At the HSE06+D3(BJ) level, triclinic C8H6N2O2Te4 (P-1) (at 1.5 GPa) (remark: doubtful) shows a calculated minimum direct energy gap of 0.382 eV.